First-principles data

With PET-OMat-S (machine-learned potential), we obtain for an ultrathin sheet of TaHf₂S₂Se₄ (Cm, no. 8) (layer count 1) (remark: doubtful: it includes the strain energy of another functional's geometry) a formation enthalpy of -1.22 eV per atom.
Calculations on GaHf₂(101) surface (I4/mcm, no. 140) (slab thickness = 4.2 Å) with PBEsol yield an E_vac − E_F of 3.99 eV.